Crystal  Case  Method  Remark  ¹⁷O quadrupolar coupling constant C_Q [MHz]  EFG tensor asymmetry
amorphous InGaZnO4 (cooled at 3 K/ps)  O atom (bonded to 1 In, 2 Ga and 1 Zn; 2.83 Å from the defect) at an O vacancy (charge +2; the missing O was bonded to 1 In, 1 Ga and 2 Zn; nearest metals Zn at 2.2 Å, In at 2.5 Å, Ga at 2.7 Å, Zn at 3.0 Å and In at 3.5 Å)  DFT (r2SCAN)  such values missed their lab check; a learned potential made the glass; includes a lasting rearrangement of the glass  3.05  0.59